DFT results

Q: What does GGA-PBEsol give for a Zr_Nb center in tetragonal Nb4FeP (niobium iron phosphide) in P4/mcc, no. 124 (1/16 substitution)?
A: The density of states within about 0.4 eV of the Fermi energy is 0.978 states/eV per atom.

Q: What does TASK give for a neutral Ti vacancy in TiAl7 in Fm-3m (32-atom cell)?
A: The density of states within about 0.4 eV of the Fermi energy is 0.444 states/eV per atom.

Task: estimate the LDA result for a Pb_Bi center in triclinic Pd2BiO4 (palladium bismuth oxide) in P-1, no. 2 (1/4 substitution).
Answer: density of states within about 0.4 eV of the Fermi energy 0.186 states/eV per atom

Task: estimate the r²SCAN result for a Rh_Al center in NiAs-type AlP in P63/mmc, no. 194 (1/24 substitution).
Answer: density of states within about 0.4 eV of the Fermi energy 0.126 states/eV per atom

Task: estimate the r²SCAN result for Ta substituting for Nb in NbPt5Pd2 in I4/mmm (1 in 5).
Answer: density of states within about 0.4 eV of the Fermi energy 0.808 states/eV per atom

Task: estimate the optPBE-vdW result for a neutral Ca vacancy (next to 2 Ba, 4 Ca and 6 Sr) in Ba2Sr3Ca4 in C2/m (36-atom cell).
Answer: density of states within about 0.4 eV of the Fermi energy 1.476 states/eV per atom

Q: What does LDA give for tetragonal ZrVCu2Ge4 (zirconium vanadium copper germanide) in P4mm, no. 99?
A: The density of states within about 0.4 eV of the Fermi energy is 0.361 states/eV per atom.

Q: What does r²SCAN+D3(BJ) give for a neutral Si vacancy in Nb4ZnSi in P4/mcc (24-atom cell)?
A: The density of states within about 0.4 eV of the Fermi energy is 0.743 states/eV per atom.

Task: estimate the r²SCAN+D3(BJ)-ATM result for monoclinic ZrSn3Se8 (zirconium tin selenide) in P2/m, no. 10 (remark: doubtful).
Answer: density of states within about 0.4 eV of the Fermi energy 0.127 states/eV per atom

Q: What does LDA give for a Co_Zn center in tetragonal Sr-Au-Zn-Sn compound SrAu2ZnSn in I-4m2, no. 119 (1/5 substitution)?
A: The density of states within about 0.4 eV of the Fermi energy is 0.536 states/eV per atom, the DOS spin polarization near E_F is -18.22 %, the cell spin magnetic moment is 1.179 μ_B and the largest atomic spin magnetic moment is 1.224 μ_B.

Task: estimate the r²SCAN result for a V_Ni^0 center (site 2 of 3) in tetragonal Y2Ni4ZnAs3 (yttrium nickel zinc arsenide) in P-4m2, no. 115 (30-atom simulation cell).
Answer: density of states within about 0.4 eV of the Fermi energy 0.502 states/eV per atom

Task: estimate the LDA result for Hf2Zr2Ti3N7 in R3m.
Answer: density of states within about 0.4 eV of the Fermi energy 0.363 states/eV per atom